First-principles data

* amorphous In-Ga-Zn-O (In:Ga:Zn = 2:1:1), In atom (bonded to 4 O; to 5 O without the defect; 2.12 Å from the defect) at an O vacancy (charge 0; the missing O was bonded to 3 In and 1 Zn; nearest metals Zn at 1.5 Å, In at 2.1 Å, In at 2.1 Å, In at 2.6 Å and In at 3.5 Å): r²SCAN (remark: not checked against measurements; a learned potential made the glass; it may ionize in a larger cell; with the core hole its sign may differ) initial-state In 1s core-level shift (CLS) from the mean In binding energy in the defect-free film 0.48 eV, initial-state In 1s core-level shift (CLS) from the same atom's binding energy in the pristine structure 0.59 eV